When I1 Na1 Ni1 O6(0001) [P312] (treated as non-magnetic) is calculated with r2SCAN, the surface energy σ is 1.7 J/m².
We ran r2SCAN+rVV10 on As2 S2 Te1(201) [C2/m] and found that its surface energy σ is 0.2 J/m².
We ran r2SCAN on Be1 Cu1 Ga1 Se3(010) [Cc] and found that its surface energy σ is 0.5 J/m².
We ran r2SCAN on As2 Mn1 O2 Sr2 Zn2(107) [I4/mmm] and found that its surface energy σ is 0.8 J/m².
We ran r2SCAN on Nb4SiC3 MAX phase(10-10) and found that its surface energy σ is 2.0 J/m².
We ran r2SCAN on the (221) surface of Pd13Te2 [P-1] and found that its surface energy σ is 1.2 J/m².
We ran r2SCAN on Ag1 Al3 Sb2 Te2(001) [P-4m2] (remark: may be polar) and found that its surface energy σ is 0.8 J/m².
We ran r2SCAN on Nb2 O5(100) [C2] (remark: perhaps lowered by a distortion) and found that its surface energy σ is 0.4 J/m².